First-principles data

When Mo(CO)6 adsorbed on a full inhibitor layer of benzaldehyde (bound by benzaldehyde → benzaldehyde*; 2.2 per nm²) on bare TiN(100) (1.78 nm² cell, gas at 10 Pa) is calculated with transition-state theory on optB88-vdW//r²SCAN+rVV10 (remark: not checked against measurements; its electronic state is in doubt; with estimated vibrations), the base-10 logarithm of the equilibrium fractional coverage of the intact adsorbate at 250 °C, without reactions is -6.4.